Computed values

[r2SCAN+U] MgFe2O2(BO3) (Pbam): shear modulus = 77.4 GPa, Young's modulus = 202 GPa, Poisson ratio = 0.31, density = 4.28 g/cm³, hydrostatic bulk modulus = 171 GPa, universal anisotropy index = 0.76
[DFT (r2SCAN)] orthorhombic Sc-Co-Al compound Sc₂Co₂Al (Immm, orthorhombic): shear modulus = 47.1 GPa, Young's modulus = 124 GPa, Poisson ratio = 0.32, density = 4.91 g/cm³, hydrostatic bulk modulus = 112 GPa, universal anisotropy index = 0.57
[DFT (r2SCAN)] orthorhombic V-W-Mo compound V₄W₃Mo (Pmmm, orthorhombic): shear modulus = 63.1 GPa, Young's modulus = 175 GPa, Poisson ratio = 0.38, density = 12.3 g/cm³, hydrostatic bulk modulus = 253 GPa, universal anisotropy index = 0.89
[DFT (r2SCAN)] tetragonal B1 Ir1 N1 Y1 (P4/nmm, tetragonal): shear modulus = 109 GPa, Young's modulus = 281 GPa, Poisson ratio = 0.29, density = 9.82 g/cm³, hydrostatic bulk modulus = 219 GPa, universal anisotropy index = 0.19
[r2SCAN+rVV10] rhombohedral Zr₂Te₃ (zirconium telluride) (R3̄, rhombohedral): shear modulus = 38.0 GPa, Young's modulus = 93.4 GPa, Poisson ratio = 0.23, density = 6.62 g/cm³, hydrostatic bulk modulus = 57.6 GPa, universal anisotropy index = 0.43
[DFT (r2SCAN)] tetragonal Sc-Ni-Ru compound Sc₅NiRu₄ (P4/mmm, tetragonal): shear modulus = 60.2 GPa, Young's modulus = 158 GPa, Poisson ratio = 0.32, density = 7.08 g/cm³, hydrostatic bulk modulus = 143 GPa, universal anisotropy index = 0.47
[DFT (r2SCAN)] monoclinic Sr₃BiO₆ (strontium bismuth oxide) (P2₁/c, monoclinic): shear modulus = 34.7 GPa, Young's modulus = 92.7 GPa, Poisson ratio = 0.33, density = 5.86 g/cm³, hydrostatic bulk modulus = 92.4 GPa, universal anisotropy index = 0.40
[DFT (r2SCAN)] tetragonal Sr-Ca-Zn compound SrCa₄Zn₅ (P4/mmm, tetragonal): shear modulus = 23.9 GPa, Young's modulus = 58.3 GPa, Poisson ratio = 0.22, density = 3.77 g/cm³, hydrostatic bulk modulus = 34.7 GPa, universal anisotropy index = 0.46